Simulation summary

At the ωB97M-V/SMD//B3LYP-D4 level, the intermediate in the aqueous cleavage of the Si-O bond of Si(CH3)(OH)2-OSiH3 (a cluster model of a low-k organosilicate) by water (helped by H3PO4) (3 further explicit waters, etchant at 1 mol/L, associative path; at this point: adduct) shows a Wiberg bond index of the Si–O bond to the leaving group of 0.57, an IAO net charge q(Si) of the central atom of 1.78 e and a q_IAO(leaving O) of -1.00 e.
At the ωB97M-V/SMD//B3LYP-D4 level, the fourth intermediate in the aqueous cleavage of the Si-O bond of Si(OSiH3)2F-OSiH3 (a cluster model of SiO2) by NH3 (3 further explicit waters, etchant at 1 mol/L, associative path; at this point: adduct) shows a Wiberg bond index of the Si–O bond to the leaving group of 0.35, an IAO net charge q(Si) of the central atom of 1.84 e, a q_IAO(leaving O) of -0.83 e and a Si-N WBO (newly formed bond) of 0.44.
According to ωB97M-V/SMD//B3LYP-D4, the second transition state in the aqueous cleavage of the Si-O bond of Si(CH3)2(OH)-OH (a cluster model of a low-k organosilicate) by HF (3 further explicit waters, etchant at 1 mol/L, associative path; at this point: Si-O breaks and 2 H transfers) has a Wiberg bond index of the Si–O bond to the leaving group of 0.47, an IAO net charge q(Si) of the central atom of 1.71 e and a q_IAO(leaving O) of -0.87 e.
According to ωB97M-V/SMD//B3LYP-D4, the third transition state in the aqueous cleavage of the Si-O bond of Si(OSiH3)(OH)2-OSiH3 (a cluster model of SiO2) by acid hydrolysis with H3O⁺ (3 further explicit waters, etchant at 1 mol/L, associative path; at this point: Si-O breaks and H transfer) has a Wiberg bond index of the Si–O bond to the leaving group of 0.35, an IAO net charge q(Si) of the central atom of 1.90 e and a q_IAO(leaving O) of -0.84 e.
At the ωB97M-V/SMD//B3LYP-D4 level, the second transition state in the aqueous cleavage of the Si-O bond of SiF2-O in the ring SiF2O(SiH2O)4 (a cluster model of SiO2) by acid hydrolysis with H3O⁺ (3 further explicit waters, etchant at 1 mol/L, associative path; at this point: H transfer) shows a Wiberg bond index of the Si–O bond to the leaving group of 0.47, an IAO net charge q(Si) of the central atom of 1.99 e and a q_IAO(leaving O) of -0.90 e.
At the ωB97M-V/SMD//B3LYP-D4 level, the second intermediate in the aqueous cleavage of the Si-O bond of Si(OH)3-OCH3 (a cluster model of deposited SiO2) by HF (3 further explicit waters, etchant at 1 mol/L, associative path; at this point: adduct) shows a Wiberg bond index of the Si–O bond to the leaving group of 0.39, an IAO net charge q(Si) of the central atom of 1.93 e, a q_IAO(leaving O) of -0.58 e and a Si-F WBO (newly formed bond) of 0.52.
According to ωB97M-V/SMD//B3LYP-D4, the third intermediate in the aqueous cleavage of the Si-O bond of Si(OH)3-OTi(OH)3 (a cluster model of a silicate of Ti) by HF with H3O⁺ (3 further explicit waters, etchant at 1 mol/L, its parts already together, associative path; at this point: adduct) has a Wiberg bond index of the Si–O bond to the leaving group of 0.62, an IAO net charge q(Si) of the central atom of 1.93 e, a q_IAO(leaving O) of -0.86 e and a Si-F WBO (newly formed bond) of 0.50.
At the ωB97M-V/SMD//B3LYP-D4 level, the second intermediate in the aqueous cleavage of the Si-O bond of Si(OSi(OH)3)F2-OSi(OH)3 (a cluster model of SiO2) by water (3 further explicit waters, in pure water, associative path; at this point: adduct) shows a Wiberg bond index of the Si–O bond to the leaving group of 0.64, an IAO net charge q(Si) of the central atom of 1.96 e and a q_IAO(leaving O) of -1.02 e.
According to ωB97M-V/SMD//B3LYP-D4, the fourth intermediate in the aqueous cleavage of the Si-O bond of SiF3-OB(OH)3⁻ (a cluster model of borosilicate glass) by H3PO4 (3 further explicit waters, etchant at 1 mol/L, associative path; at this point: adduct) has a Wiberg bond index of the Si–O bond to the leaving group of 0.37, an IAO net charge q(Si) of the central atom of 1.94 e and a q_IAO(leaving O) of -0.71 e.
According to ωB97M-V/SMD//B3LYP-D4, the third transition state in the aqueous cleavage of the Si-O bond of Si(OH)3-OHf(OH)3 (a cluster model of a silicate of Hf) by acid hydrolysis with H3O⁺ (3 further explicit waters, etchant at 1 mol/L, associative path; at this point: Si-O breaks) has a Wiberg bond index of the Si–O bond to the leaving group of 0.21, an IAO net charge q(Si) of the central atom of 1.90 e and a q_IAO(leaving O) of -0.81 e.
At the ωB97M-V/SMD//B3LYP-D4 level, the second intermediate in the aqueous cleavage of the Si-O bond of SiF3-OB(OH)2 (a cluster model of borosilicate glass) by HF with H3O⁺ (3 further explicit waters, etchant at 1 mol/L, its parts already together, associative path; at this point: adduct) shows a Wiberg bond index of the Si–O bond to the leaving group of 0.34, an IAO net charge q(Si) of the central atom of 2.02 e and a q_IAO(leaving O) of -0.69 e.
According to ωB97M-V/SMD//B3LYP-D4, the second intermediate in the aqueous cleavage of the Si-O bond of SiF2-O in the ring SiF2O(SiH2O)4 (a cluster model of SiO2) by F⁻ (3 further explicit waters, etchant at 1 mol/L, associative path; at this point: adduct) has a Wiberg bond index of the Si–O bond to the leaving group of 0.54, an IAO net charge q(Si) of the central atom of 1.93 e and a q_IAO(leaving O) of -1.00 e.
At the ωB97M-V/SMD//B3LYP-D4 level, the second transition state in the aqueous cleavage of the Si-O bond of Si(OH)2F-OSi(OH)3 (a cluster model of SiO2) by acetic acid (3 further explicit waters, etchant at 1 mol/L, associative path; at this point: H transfer) shows a Wiberg bond index of the Si–O bond to the leaving group of 0.44, an IAO net charge q(Si) of the central atom of 1.93 e and a q_IAO(leaving O) of -0.93 e.
At the ωB97M-V/SMD//B3LYP-D4 level, the ninth transition state in the aqueous cleavage of the Si-O bond of Si(NH2)2(OH)-OSiH3 (a cluster model of silicon oxynitride) by water (helped by H3PO4) (3 further explicit waters, etchant at 1 mol/L, associative path; at this point: Si-O breaks) shows a Wiberg bond index of the Si–O bond to the leaving group of 0.12, an IAO net charge q(Si) of the central atom of 1.84 e and a q_IAO(leaving O) of -0.90 e.
At the ωB97M-V/SMD//B3LYP-D4 level, the second intermediate in the aqueous cleavage of the Si-O bond of SiH(OH)2-OSiH3 (a cluster model of hydrogen silsesquioxane) by HF (3 further explicit waters, etchant at 1 mol/L, associative path; at this point: adduct) shows a Wiberg bond index of the Si–O bond to the leaving group of 0.35, an IAO net charge q(Si) of the central atom of 1.69 e, a q_IAO(leaving O) of -0.85 e and a Si-F WBO (newly formed bond) of 0.52.
According to ωB97M-V/SMD//B3LYP-D4, the first transition state in the aqueous cleavage of the Si-O bond of SiF3-OB(OH)2 (a cluster model of borosilicate glass) by H3PO4 (3 further explicit waters, etchant at 1 mol/L, associative path; at this point: Si-O forms) has a Wiberg bond index of the Si–O bond to the leaving group of 0.74, an IAO net charge q(Si) of the central atom of 2.09 e, a q_IAO(leaving O) of -0.87 e and a Wiberg bond order of the Si–O bond being formed of 0.21.